DFT results

formula & space group & case & functional & remark & result \\
\hline
PdLa4O7(20-1) & C2/m, monoclinic & terminated by O over La, from the bulk band edges & r²SCAN & - & E_vac − E_VBM 4.40 eV \\
zincblende SiGe & - & vacancy–F complex (Va_Si–F_i), an ordered alloy & HSE06 & v_Si–F_i(-2) can rearrange into a lower defect & total magnetic moment in charge state -2 1 μB \\